Calculated properties

TiVC<sub>2</sub> (#194) by DFT-r2SCAN → mean Bader basin volume V<sub>Bader</sub> of Ti 7.6 Å³, mean Bader basin volume V<sub>Bader</sub> of V 7.9 Å³, mean Bader basin volume V<sub>Bader</sub> of C 11.2 Å³
Mg<sub>2</sub>HfS<sub>4</sub> (#91) by DFT-r2SCAN → mean Bader basin volume V<sub>Bader</sub> of Mg 6.1 Å³, mean Bader basin volume V<sub>Bader</sub> of Hf 12.2 Å³, mean Bader basin volume V<sub>Bader</sub> of S 31.4 Å³
Mo2Rh2Pt5 (C2/m) by DFT-r2SCAN → mean Bader basin volume V<sub>Bader</sub> of Mo 12.4 Å³, mean Bader basin volume V<sub>Bader</sub> of Rh 14.1 Å³, mean Bader basin volume V<sub>Bader</sub> of Pt 16.2 Å³
Ti<sub>8</sub>Bi<sub>2</sub>Sb (#12) by DFT-r2SCAN → mean Bader basin volume V<sub>Bader</sub> of Ti 14.9 Å³, mean Bader basin volume V<sub>Bader</sub> of Bi 29.7 Å³, mean Bader basin volume V<sub>Bader</sub> of Sb 28.1 Å³
LaHf<sub>2</sub>N<sub>3</sub> (#164) by DFT-r2SCAN → mean Bader basin volume V<sub>Bader</sub> of La 19.5 Å³, mean Bader basin volume V<sub>Bader</sub> of Hf 11.0 Å³, mean Bader basin volume V<sub>Bader</sub> of N 13.0 Å³
V4SiAs2 (I4/mcm) by DFT-r2SCAN → mean Bader basin volume V<sub>Bader</sub> of V 10.8 Å³, mean Bader basin volume V<sub>Bader</sub> of Si 15.0 Å³, mean Bader basin volume V<sub>Bader</sub> of As 22.4 Å³
Ca<sub>2</sub>Ni<sub>3</sub>RhGe<sub>4</sub> (#115) by DFT-r2SCAN → mean Bader basin volume V<sub>Bader</sub> of Ca 12.9 Å³, mean Bader basin volume V<sub>Bader</sub> of Ni 15.2 Å³, mean Bader basin volume V<sub>Bader</sub> of Rh 19.8 Å³, mean Bader basin volume V<sub>Bader</sub> of Ge 18.1 Å³
KGaSnS<sub>4</sub> (#2) by r²SCAN+rVV10 → mean Bader basin volume V<sub>Bader</sub> of K 23.0 Å³, mean Bader basin volume V<sub>Bader</sub> of Ga 12.1 Å³, mean Bader basin volume V<sub>Bader</sub> of Sn 17.9 Å³, mean Bader basin volume V<sub>Bader</sub> of S 34.0 Å³
Cs<sub>3</sub>AcAs<sub>2</sub>O<sub>6</sub> (#164) by DFT-r2SCAN → mean Bader basin volume V<sub>Bader</sub> of Cs 35.4 Å³, mean Bader basin volume V<sub>Bader</sub> of Ac 21.6 Å³, mean Bader basin volume V<sub>Bader</sub> of As 23.3 Å³, mean Bader basin volume V<sub>Bader</sub> of O 16.3 Å³
Ge2O3(SO4) (Pmn21) by r²SCAN+rVV10 → mean Bader basin volume V<sub>Bader</sub> of Ge 7.7 Å³, mean Bader basin volume V<sub>Bader</sub> of S 3.9 Å³, mean Bader basin volume V<sub>Bader</sub> of O 16.7 Å³
MgRh<sub>2</sub>Al<sub>3</sub> (#63) by DFT-r2SCAN → mean Bader basin volume V<sub>Bader</sub> of Mg 7.2 Å³, mean Bader basin volume V<sub>Bader</sub> of Rh 34.1 Å³, mean Bader basin volume V<sub>Bader</sub> of Al 9.6 Å³
SrLa<sub>2</sub>Zn<sub>2</sub>Ga<sub>2</sub> (#166) by DFT-r2SCAN → mean Bader basin volume V<sub>Bader</sub> of Sr 21.5 Å³, mean Bader basin volume V<sub>Bader</sub> of La 25.2 Å³, mean Bader basin volume V<sub>Bader</sub> of Zn 23.2 Å³, mean Bader basin volume V<sub>Bader</sub> of Ga 27.9 Å³
Cu2MnInS4 (I-42m) by DFT-r2SCAN → mean Bader basin volume V<sub>Bader</sub> of Cu 13.6 Å³, mean Bader basin volume V<sub>Bader</sub> of Mn 13.3 Å³, mean Bader basin volume V<sub>Bader</sub> of In 18.4 Å³, mean Bader basin volume V<sub>Bader</sub> of S 25.4 Å³
Pt₃ZnB (C2/m) by DFT-r2SCAN → mean Bader basin volume V<sub>Bader</sub> of Pt 18.1 Å³, mean Bader basin volume V<sub>Bader</sub> of Zn 10.4 Å³, mean Bader basin volume V<sub>Bader</sub> of B 6.0 Å³
rhombohedral bismuth iodide by r²SCAN+rVV10 → mean Bader basin volume V<sub>Bader</sub> of Bi 24.4 Å³, mean Bader basin volume V<sub>Bader</sub> of I 48.8 Å³
CaPtGe2 (Immm) by DFT-r2SCAN → mean Bader basin volume V<sub>Bader</sub> of Ca 13.5 Å³, mean Bader basin volume V<sub>Bader</sub> of Pt 24.8 Å³, mean Bader basin volume V<sub>Bader</sub> of Ge 20.2 Å³
ScMg<sub>2</sub>Ag<sub>3</sub> (#123) by DFT-r2SCAN → mean Bader basin volume V<sub>Bader</sub> of Sc 11.9 Å³, mean Bader basin volume V<sub>Bader</sub> of Mg 6.4 Å³, mean Bader basin volume V<sub>Bader</sub> of Ag 29.2 Å³
TlCeMnS3 (Pnma) by DFT-r2SCAN → mean Bader basin volume V<sub>Bader</sub> of Tl 29.4 Å³, mean Bader basin volume V<sub>Bader</sub> of Ce 20.6 Å³, mean Bader basin volume V<sub>Bader</sub> of Mn 12.7 Å³, mean Bader basin volume V<sub>Bader</sub> of S 28.2 Å³
Sc<sub>6</sub>GeAs<sub>5</sub> (#12) by DFT-r2SCAN → mean Bader basin volume V<sub>Bader</sub> of Sc 11.2 Å³, mean Bader basin volume V<sub>Bader</sub> of Ge 30.2 Å³, mean Bader basin volume V<sub>Bader</sub> of As 29.9 Å³
TaF5 (C2/c) by r²SCAN+rVV10 → mean Bader basin volume V<sub>Bader</sub> of Ta 8.8 Å³, mean Bader basin volume V<sub>Bader</sub> of F 14.3 Å³
K2OsCOBr5 (Pnma) by r²SCAN+rVV10 → mean Bader basin volume V<sub>Bader</sub> of K 22.8 Å³, mean Bader basin volume V<sub>Bader</sub> of Os 15.3 Å³, mean Bader basin volume V<sub>Bader</sub> of C 9.7 Å³, mean Bader basin volume V<sub>Bader</sub> of O 17.8 Å³, mean Bader basin volume V<sub>Bader</sub> of Br 36.0 Å³
Rb<sub>2</sub>CaPaS<sub>4</sub> (#10) by r²SCAN+rVV10 → mean Bader basin volume V<sub>Bader</sub> of Rb 27.8 Å³, mean Bader basin volume V<sub>Bader</sub> of Ca 13.6 Å³, mean Bader basin volume V<sub>Bader</sub> of Pa 20.6 Å³, mean Bader basin volume V<sub>Bader</sub> of S 33.8 Å³
La<sub>6</sub>RuBr<sub>10</sub> (#2) by r²SCAN+rVV10 → mean Bader basin volume V<sub>Bader</sub> of La 24.0 Å³, mean Bader basin volume V<sub>Bader</sub> of Ru 36.2 Å³, mean Bader basin volume V<sub>Bader</sub> of Br 37.5 Å³
CaMgIn (#139) by DFT-r2SCAN → mean Bader basin volume V<sub>Bader</sub> of Ca 17.3 Å³, mean Bader basin volume V<sub>Bader</sub> of Mg 11.2 Å³, mean Bader basin volume V<sub>Bader</sub> of In 56.4 Å³